Relaxed structures from a DFT study of RuO4 adsorbed on GaN(0001), with OH on three in four of the top Ga atoms and H2O on the rest

They can include metastable forms and reference structures, such as a clean host or a free molecule. Learned potentials proposed many of the starting structures, and made any amorphous part.

A slab (Ga48H24N48O16Ru), relaxed in r2SCAN+rVV10 with the first 57 atoms held:
137
Lattice="11.0056 0 0 -5.5028 9.5311 0 0 0 29" pbc="T T F"
H 1.828 0.011 5
H -0.904 1.588 5.001
H 1.827 3.166 5.001
H 7.331 3.188 5
H 4.599 4.765 5.001
H 7.33 6.343 5
H 1.828 6.365 5.001
H -0.904 7.942 5.001
H 1.827 9.52 5.001
N 7.339 0.003 6.021
N 4.586 1.588 5.954
N 10.085 1.588 6.021
N 1.836 3.18 6.021
N 7.339 3.174 6.02
N -0.917 4.766 5.954
N 4.582 4.765 6.021
N -3.667 6.357 6.02
N 1.836 6.351 6.021
N -0.921 7.942 6.021
N 4.586 7.942 5.954
N -3.667 9.528 6.02
Ga 3.708 0.068 6.604
Ga 0.917 1.588 6.64
Ga 6.341 1.589 6.604
Ga 3.708 3.109 6.604
Ga -1.795 3.245 6.604
Ga 0.839 4.766 6.604
Ga 6.42 4.765 6.64
Ga -1.795 6.286 6.604
Ga 3.708 6.422 6.604
Ga 0.917 7.942 6.64
Ga 6.342 7.943 6.604
Ga 3.708 9.463 6.603
N 3.668 0 8.56
N 9.171 0 8.56
N 0.917 1.589 8.56
N 6.42 1.589 8.56
N -1.834 3.177 8.56
N 3.668 3.177 8.56
N 0.917 4.766 8.56
N 6.42 4.766 8.56
N -1.834 6.354 8.56
N 3.668 6.354 8.56
N -4.586 7.943 8.56
N 0.917 7.943 8.56
Ga 1.834 0 9.198
Ga 7.337 0 9.198
Ga -0.917 1.589 9.198
Ga 4.586 1.589 9.198
Ga 1.834 3.177 9.198
Ga 7.337 3.177 9.198
Ga -0.917 4.766 9.198
Ga 4.586 4.766 9.198
Ga -3.668 6.354 9.198
Ga 1.834 6.354 9.198
Ga -0.917 7.943 9.198
Ga 4.586 7.943 9.198
N -0.913 1.604 11.133
N 1.837 3.174 11.141
N 7.337 3.166 11.146
N -0.916 4.776 11.142
N 4.586 4.772 11.141
N 7.34 6.342 11.134
N 1.83 6.357 11.141
N -0.911 7.943 11.144
N 4.587 7.956 11.137
N -3.667 9.525 11.131
N 1.827 9.529 11.149
N 4.59 1.592 11.151
Ga 9.17 0.023 11.774
Ga 0.919 1.577 11.776
Ga 6.418 1.582 11.821
Ga -1.83 3.193 11.794
Ga 3.672 3.179 11.785
Ga 0.914 4.765 11.786
Ga 6.425 4.756 11.782
Ga -1.835 6.36 11.804
Ga 3.665 6.37 11.766
Ga -4.578 7.931 11.77
Ga 0.916 7.939 11.813
Ga -1.834 9.53 11.788
N 3.662 0.001 13.72
N 9.184 0.043 13.709
N 0.931 1.569 13.704
N -1.829 3.208 13.733
N 3.672 3.2 13.749
N 6.417 4.741 13.716
N 0.923 4.755 13.731
N -1.848 6.364 13.747
N 3.677 6.391 13.713
N 6.427 7.918 13.705
N 6.412 1.568 13.793
N 0.922 7.925 13.763
Ga 1.826 3.162 14.301
Ga 4.597 4.795 14.289
Ga 4.6 7.984 14.272
Ga -0.897 1.628 14.369
Ga 4.561 1.581 14.395
Ga 7.35 3.164 14.383
Ga -0.911 4.787 14.41
Ga 1.846 6.339 14.382
Ga 7.324 6.34 14.388
Ga -0.929 7.95 14.396
Ga -3.665 9.511 14.363
Ga 1.86 9.507 14.404
O 4.235 1.661 16.21
O -0.607 1.809 16.173
O 1.884 2.874 16.22
O 7.561 3.337 16.206
O 4.472 5.034 16.209
O -0.611 5.092 16.192
O 2.164 6.1 16.189
O 7.057 6.132 16.209
O -0.966 8.233 16.208
O 4.688 8.236 16.192
O -3.974 9.384 16.178
O 2.249 9.388 16.2
H 2.707 2.315 16.413
H 7.291 5.195 16.385
H 3.557 5.489 16.386
H 3.872 8.757 16.442
H 5.552 8.752 16.378
H 1.044 2.385 16.457
H 5.219 5.6 16.515
H 4.313 0.768 16.583
H 9.623 2.194 16.602
H 1.409 5.642 16.592
H -3.296 8.85 16.617
H 6.926 2.822 16.716
H -0.891 7.386 16.668
H 1.56 8.918 16.685
H -1.302 4.764 16.779
O -3.028 7.91 18.482
O -2.621 5.16 18.56
O 5.797 6.185 18.721
Ru -3.585 6.441 19.09
O -3.454 6.509 20.765

A slab (Ga48H24N48O16Ru), relaxed in r2SCAN+rVV10 with the first 57 atoms held:
137
Lattice="11.0056 0 0 -5.5028 9.5311 0 0 0 29" pbc="T T F"
H 1.828 0.011 5
H -0.904 1.588 5.001
H 1.827 3.166 5.001
H 7.331 3.188 5
H 4.599 4.765 5.001
H 7.33 6.343 5
H 1.828 6.365 5.001
H -0.904 7.942 5.001
H 1.827 9.52 5.001
N 7.339 0.003 6.021
N 4.586 1.588 5.954
N 10.085 1.588 6.021
N 1.836 3.18 6.021
N 7.339 3.174 6.02
N -0.917 4.766 5.954
N 4.582 4.765 6.021
N -3.667 6.357 6.02
N 1.836 6.351 6.021
N -0.921 7.942 6.021
N 4.586 7.942 5.954
N -3.667 9.528 6.02
Ga 3.708 0.068 6.604
Ga 0.917 1.588 6.64
Ga 6.341 1.589 6.604
Ga 3.708 3.109 6.604
Ga -1.795 3.245 6.604
Ga 0.839 4.766 6.604
Ga 6.42 4.765 6.64
Ga -1.795 6.286 6.604
Ga 3.708 6.422 6.604
Ga 0.917 7.942 6.64
Ga 6.342 7.943 6.604
Ga 3.708 9.463 6.603
N 3.668 0 8.56
N 9.171 0 8.56
N 0.917 1.589 8.56
N 6.42 1.589 8.56
N -1.834 3.177 8.56
N 3.668 3.177 8.56
N 0.917 4.766 8.56
N 6.42 4.766 8.56
N -1.834 6.354 8.56
N 3.668 6.354 8.56
N -4.586 7.943 8.56
N 0.917 7.943 8.56
Ga 1.834 0 9.198
Ga 7.337 0 9.198
Ga -0.917 1.589 9.198
Ga 4.586 1.589 9.198
Ga 1.834 3.177 9.198
Ga 7.337 3.177 9.198
Ga -0.917 4.766 9.198
Ga 4.586 4.766 9.198
Ga -3.668 6.354 9.198
Ga 1.834 6.354 9.198
Ga -0.917 7.943 9.198
Ga 4.586 7.943 9.198
N -0.912 1.603 11.133
N 1.836 3.172 11.144
N 7.336 3.163 11.144
N -0.918 4.774 11.142
N 4.588 4.769 11.14
N 7.339 6.342 11.134
N 1.827 6.356 11.14
N -0.913 7.943 11.145
N 4.585 7.955 11.137
N -3.668 9.527 11.132
N 1.825 9.527 11.149
N 4.588 1.59 11.152
Ga 9.168 0.023 11.772
Ga 0.917 1.576 11.782
Ga 6.417 1.581 11.823
Ga -1.833 3.19 11.795
Ga 3.673 3.178 11.782
Ga 0.912 4.764 11.787
Ga 6.429 4.753 11.784
Ga -1.836 6.358 11.803
Ga 3.664 6.366 11.761
Ga -4.579 7.933 11.769
Ga 0.914 7.938 11.816
Ga -1.836 9.528 11.793
N 9.18 0.043 13.709
N 0.928 1.569 13.718
N -1.833 3.201 13.73
N 3.675 3.198 13.747
N 6.424 4.736 13.717
N 0.918 4.754 13.734
N -1.85 6.361 13.747
N 3.674 6.383 13.703
N 6.423 7.921 13.703
N -1.848 9.53 13.727
N 6.41 1.565 13.793
N 0.917 7.921 13.767
Ga 1.829 3.166 14.295
Ga 4.6 4.792 14.282
Ga 4.594 7.977 14.254
Ga -0.902 1.626 14.374
Ga 4.561 1.578 14.393
Ga 7.352 3.161 14.407
Ga -0.923 4.781 14.404
Ga 1.847 6.335 14.389
Ga 7.323 6.338 14.381
Ga -0.934 7.947 14.4
Ga -3.675 9.511 14.38
Ga 1.856 9.506 14.402
O 4.236 1.671 16.213
O -0.635 1.834 16.182
O 1.938 2.892 16.209
O 7.581 3.236 16.223
O -0.77 5.103 16.204
O 4.619 5.067 16.197
O 2.199 6.113 16.185
O 6.974 6.27 16.201
O -1.003 8.181 16.216
O 4.603 8.191 16.177
O -3.937 9.355 16.208
O 2.246 9.353 16.201
H 2.784 2.347 16.399
H 3.755 5.535 16.425
H 5.441 5.628 16.393
H 3.756 8.695 16.409
H 5.424 8.708 16.419
H 1.135 2.398 16.505
H -3.331 8.665 16.525
H 4.264 0.777 16.591
H 9.526 2.018 16.618
H 7.496 5.55 16.587
H 1.452 5.677 16.618
H 6.859 2.817 16.705
H -1.029 4.337 16.727
H -0.977 7.324 16.664
H 1.555 8.882 16.684
O 1.928 1.61 18.741
O 5.268 9.419 18.707
O -3.162 8.405 18.834
Ru 1.324 0.137 19.291
O 1.259 0.186 20.97

A slab (Ga48H24N48O16Ru), relaxed in r2SCAN+rVV10 with the first 57 atoms held:
137
Lattice="11.0056 0 0 -5.5028 9.5311 0 0 0 29" pbc="T T F"
H 1.828 0.011 5
H -0.904 1.588 5.001
H 1.827 3.166 5.001
H 7.331 3.188 5
H 4.599 4.765 5.001
H 7.33 6.343 5
H 1.828 6.365 5.001
H -0.904 7.942 5.001
H 1.827 9.52 5.001
N 7.339 0.003 6.021
N 4.586 1.588 5.954
N 10.085 1.588 6.021
N 1.836 3.18 6.021
N 7.339 3.174 6.02
N -0.917 4.766 5.954
N 4.582 4.765 6.021
N -3.667 6.357 6.02
N 1.836 6.351 6.021
N -0.921 7.942 6.021
N 4.586 7.942 5.954
N -3.667 9.528 6.02
Ga 3.708 0.068 6.604
Ga 0.917 1.588 6.64
Ga 6.341 1.589 6.604
Ga 3.708 3.109 6.604
Ga -1.795 3.245 6.604
Ga 0.839 4.766 6.604
Ga 6.42 4.765 6.64
Ga -1.795 6.286 6.604
Ga 3.708 6.422 6.604
Ga 0.917 7.942 6.64
Ga 6.342 7.943 6.604
Ga 3.708 9.463 6.603
N 3.668 0 8.56
N 9.171 0 8.56
N 0.917 1.589 8.56
N 6.42 1.589 8.56
N -1.834 3.177 8.56
N 3.668 3.177 8.56
N 0.917 4.766 8.56
N 6.42 4.766 8.56
N -1.834 6.354 8.56
N 3.668 6.354 8.56
N -4.586 7.943 8.56
N 0.917 7.943 8.56
Ga 1.834 0 9.198
Ga 7.337 0 9.198
Ga -0.917 1.589 9.198
Ga 4.586 1.589 9.198
Ga 1.834 3.177 9.198
Ga 7.337 3.177 9.198
Ga -0.917 4.766 9.198
Ga 4.586 4.766 9.198
Ga -3.668 6.354 9.198
Ga 1.834 6.354 9.198
Ga -0.917 7.943 9.198
Ga 4.586 7.943 9.198
N -0.915 1.602 11.133
N 1.837 3.172 11.139
N 7.336 3.164 11.146
N -0.918 4.774 11.143
N 4.585 4.771 11.141
N 7.339 6.341 11.133
N 1.829 6.358 11.141
N -0.913 7.94 11.145
N 4.586 7.956 11.136
N -3.667 9.524 11.131
N 4.591 1.591 11.152
N 1.825 9.527 11.151
Ga 9.169 0.021 11.775
Ga 0.917 1.576 11.774
Ga 6.419 1.582 11.824
Ga -1.832 3.191 11.796
Ga 3.671 3.177 11.783
Ga 0.915 4.763 11.782
Ga 6.424 4.755 11.781
Ga -1.838 6.357 11.805
Ga 3.665 6.37 11.765
Ga -4.579 7.931 11.769
Ga 0.913 7.938 11.818
Ga -1.834 9.528 11.789
N 9.182 0.04 13.711
N 0.929 1.568 13.703
N -1.831 3.204 13.736
N 3.671 3.196 13.745
N 6.414 4.738 13.714
N 0.926 4.753 13.724
N -1.854 6.359 13.75
N 3.676 6.391 13.712
N 6.425 7.919 13.703
N -1.84 9.529 13.72
N 6.414 1.568 13.798
N 0.914 7.922 13.773
Ga 1.825 3.161 14.3
Ga 4.593 4.791 14.286
Ga 4.601 7.982 14.273
Ga -0.898 1.624 14.371
Ga 4.561 1.58 14.394
Ga 7.349 3.166 14.391
Ga -0.908 4.783 14.4
Ga 1.845 6.335 14.381
Ga 7.317 6.339 14.389
Ga -0.938 7.945 14.405
Ga -3.666 9.512 14.359
Ga 1.859 9.505 14.408
O 4.239 1.664 16.209
O -0.605 1.796 16.175
O 1.882 2.871 16.218
O 7.557 3.36 16.215
O 4.46 5.02 16.202
O -0.551 5.068 16.173
O 2.164 6.087 16.188
O 7.027 6.135 16.208
O -1.038 8.207 16.221
O 4.686 8.227 16.197
O -3.952 9.384 16.175
O 2.254 9.375 16.202
H 2.703 2.312 16.412
H 7.261 5.198 16.382
H 3.542 5.481 16.376
H 5.548 8.734 16.395
H 3.871 8.752 16.442
H 1.042 2.383 16.455
H 5.216 5.58 16.5
H 4.31 0.772 16.585
H 9.635 2.2 16.605
H 1.405 5.626 16.581
H -3.266 8.836 16.583
H 6.892 2.886 16.728
H -0.923 7.363 16.679
H 1.571 8.908 16.696
H -1.268 4.858 16.781
O -2.146 5.952 18.46
O -4.093 7.93 18.637
O 6.18 5.248 18.744
Ru -3.638 6.384 19.121
O -3.469 6.407 20.793
